Computed values

We ran optB88-vdW on a neutral missing Ba atom in BaAgSn [P4/nmm, No. 129] (24-atom cell) and found that its electronic density of states near the Fermi level (within about 0.4 eV) is 0.718 states/eV per atom. When a Lu dopant on a Zr site in rock salt ZrN [Fm-3m, No. 225] (1 in 27) is calculated with HSE06, the electronic density of states near the Fermi level (within about 0.4 eV) is 0.256 states/eV per atom. We ran N12 on MoP [P3m1, No. 156] and found that its electronic density of states near the Fermi level (within about 0.4 eV) is 0.430 states/eV per atom. We ran PBEsol on a neutral O vacancy (site 2 of 4) in TaNbO4 [I41] (24-atom cell) (remark: doubtful: the average over energy may be far from the value at the Fermi level itself, and can even change the other way) and found that its electronic density of states near the Fermi level (within about 0.4 eV) is 0.192 states/eV per atom. We ran vdW-DF2 on neutral antisite Cu on the Ni sublattice in Pt2NiCu5 [Pbam, No. 55] (32-atom cell) and found that its electronic density of states near the Fermi level (within about 0.4 eV) is 0.634 states/eV per atom. When V2TaMoS8 [Pmm2, No. 25] is calculated with rVV10, the electronic density of states near the Fermi level (within about 0.4 eV) is 0.463 states/eV per atom, the spin polarization near E_F is -18.51 % and the highest spin magnetic moment among all atomic sites is 0.857 μB. When As substituting for N in Ti3InN [Cmmm] (1 in 6) is calculated with r²SCAN+SOC, the electronic density of states near the Fermi level (within about 0.4 eV) is 0.657 states/eV per atom. We ran HSE06+D3(BJ) on Zn substituting for Nb (site 2 of 3) in 4H-NbSe2 [P-6m2] (1 in 12) and found that its electronic density of states near the Fermi level (within about 0.4 eV) is 0.575 states/eV per atom.